Calculated properties

amorphous SiO2 with 4.1 OH per nm², reaction O-H* + SiH2I2 → O-SiH2I* + HI at a full inhibitor layer of (dimethylamino)trimethylsilane (bound by SiMe3(NMe2) + H* → SiC3H9* + C2H7N; 2.8 per nm²), less one molecule per cell,, 1.45 nm² cell | ωB97M-V//r2SCAN+rVV10 (remark: not checked against measurements; one patch of a glass that a learned potential made; the slab has a lower form) | reaction energy before product desorption, relative to the separated reactants -0.55 eV | energy of the separated products relative to the separated reactants -0.34 eV
NH2/NH-terminated amorphous Si3N4 (4.3 NH2/nm², 4.3 NH/nm²), reaction [C2H4S2]H* + Ru(EtCp)2 → [C2H4S2]Ru(EtCp)* + EtCpH (Ru(EtCp)2 = bis(ethylcyclopentadienyl)ruthenium) at a full inhibitor layer of 1,2-ethanedithiol (bound by ethanedithiol + NH2* → C2H5S2* + NH3; 3.4 per nm²), A = 1.16 nm², P = 10 Pa | transition-state theory on HSE06-D3(BJ)//r2SCAN+rVV10 (remark: not checked against measurements; crowded by its periodic images; its edge-sharing tetrahedra may be unusually reactive; one patch of a glass that a learned potential made; the reference layer relaxed to a lower form; the slab has a lower form; with estimated vibrations) | Arrhenius activation energy of the surface reaction starting from the adsorbed state at 250 °C 1.78 eV | log10 k_fwd (k_fwd in s⁻¹, adsorbed reactant) at 250 °C -3.4
bare copper(111), reaction Ir(MeCp)(chd) → Ir(chd)* + MeCp* (Ir(MeCp)(chd) = (1,3-cyclohexadiene)(methylcyclopentadienyl)iridium), A = 0.88 nm², P = 10 Pa | transition-state theory on rev-vdW-DF2//r2SCAN+rVV10 (remark: this method missed its lab check on sticking probabilities) | Arrhenius activation energy of the surface reaction starting from the adsorbed state at 250 °C 0.87 eV | log10 k_fwd (k_fwd in s⁻¹, adsorbed reactant) at 250 °C 4.3 | log10(k_−1/s⁻¹) for the reverse step at 250 °C 0.8 | log10(forward TOF / s⁻¹) at 250 °C, without the back reaction -3.3
bare ruthenium(0001), reaction [C12H28NSi]* + Ru(EtCp)2 → EtCp* + [C12H28NSi]Ru(EtCp)* (Ru(EtCp)2 = bis(ethylcyclopentadienyl)ruthenium) at a full inhibitor layer of (dimethylamino)dimethyl(octyl)silane (bound by SiMe2(nOct)(NMe2) → SiC12H28N* + ½ H2; 1.9 per nm²), A = 1.57 nm², P = 10 Pa | transition-state theory on r2SCAN+rVV10 (remark: not checked against measurements; from a constrained structure, not a true saddle; with estimated vibrations) | log10(A / s⁻¹) for the reaction from the adsorbed state at 250 °C 12.8 | log10 k_fwd (k_fwd in s⁻¹, adsorbed reactant) at 250 °C -28.9
TiN(100) (clean surface), reaction CCTBA → Co2(CO)6* + C6H10* (CCTBA = dicobalt hexacarbonyl tert-butylacetylene) at a full inhibitor layer of aniline (bound by aniline → C6H6N* + ½ H2; 4.5 per nm²), less one molecule per cell,, A = 1.78 nm², P = 10 Pa | transition-state theory on r2SCAN+rVV10 (remark: not checked against measurements; from a constrained structure, not a true saddle; its electronic state is in doubt; the final products' energy is unknown; the inhibitors move aside, over an unknown barrier; with estimated vibrations) | log10 of the site-normalized net reaction rate in s⁻¹ at 150 °C, with competing channels neglected -54.1 | log10 of the site-normalized net reaction rate in s⁻¹ at 250 °C, with competing channels neglected -44.2 | log10 of the site-normalized net reaction rate in s⁻¹ at 350 °C, with competing channels neglected -37.4
amorphous HfO2 with 6.7 OH per nm², reaction [C4H7O2]* + HfCl4 → Cl* + [C4H7O2]HfCl3* at a full inhibitor layer of butanoic acid (bound by nPrCOOH + OH* → C4H7O2* + H2O; 5.0 per nm²), 1.19 nm² cell | rev-vdW-DF2//r2SCAN+rVV10 (remark: not checked against measurements; a higher saddle may lie on the way; an unconfirmed saddle; one patch of a glass that a learned potential made) | transition-state energy relative to the separated reactants 0.37 eV | activation barrier from the adsorbed state 0.78 eV
a-Al2O3 (7.2 OH/nm²), trimethylindium adsorbed on a full inhibitor layer of (dimethylamino)trimethylsilane (bound by SiMe3(NMe2) + H* → SiC3H9* + C2H7N; 2.7 per nm²), A = 1.11 nm² per cell | ωB97M-V//r2SCAN+rVV10 (remark: not checked against measurements; one patch of a glass that a learned potential made; the slab has a lower form) | adsorption energy of the intact molecule, negative when bound -0.71 eV
H-terminated Ge(100)-(2×1), one H per surface dimer atom, reaction Ge-H* + MoCl5 → Ge-MoCl4* + HCl, A = 1.28 nm², P = 10 Pa | transition-state theory on optB88-vdW//r2SCAN+rVV10 (remark: r2SCAN+rVV10 missed its lab check on sticking probabilities; an electron probably moves on adsorption) | Arrhenius activation energy of the surface reaction starting from the adsorbed state at 250 °C 0.52 eV | log10 k_fwd (k_fwd in s⁻¹, adsorbed reactant) at 250 °C 8.3
hydroxylated rutile SnO2(110) surface, terminal OH density 4.7 nm⁻² and bridging OH density 4.7 nm⁻², reaction O-H* + MoO2Cl2 → O-MoO2Cl* + HCl at a full inhibitor layer of (dimethylamino)trimethylsilane (bound by SiMe3(NMe2) + H* → SiC3H9* + C2H7N; 2.3 per nm²), A = 1.29 nm² per cell | HSE06-D3(BJ)//r2SCAN+rVV10 (remark: not checked against measurements; from a constrained structure, not a true saddle; sensitive to the slab's thickness; the products lie above the transition state) | transition-state energy relative to the separated reactants 0.23 eV | change in transition-state energy due to the inhibitor (inhibited − uninhibited, most favorable site on each) 0.65 eV
GaN(0001) with θ(OH) = 0.75 and θ(H2O) = 0.25 per top-layer Ga atom, Mo(CO)6 adsorbed, A = 1.05 nm² per cell | r2SCAN+rVV10 (remark: not checked against measurements; the polar slab has an unscreened field; the slab has a lower form) | adsorption energy of the intact molecule, negative when bound -0.44 eV
bare WC(0001), ending in W, reaction HfCl4 → HfCl3* + Cl* at a full inhibitor layer of aniline (bound by aniline → C6H6N* + ½ H2; 3.4 per nm²), less one molecule per cell,, 0.88 nm² cell, gas at 10 Pa | transition-state theory on rev-vdW-DF2//r2SCAN+rVV10 (remark: not checked against measurements; from a constrained structure, not a true saddle; the layer has a lower form; with estimated vibrations) | log10(k_−1/s⁻¹) for the reverse step at 250 °C 11.0 | log10 of the reactive uptake coefficient at 250 °C 0.0
hydroxylated monoclinic ZrO2(-111), with 4.5 bridging OH per nm², carrying the product of Ru(chd)(CO)3 → Ru(chd)(CO)2* + CO, H2 adsorbed, A = 1.33 nm², P = 10 Pa | transition-state theory on HSE06-D3(BJ)//r2SCAN+rVV10 (remark: not checked against measurements) | log10 of the fractional coverage of physisorbed or chemisorbed intact molecules in equilibrium with the gas at 250 °C, not counting reactions -7.5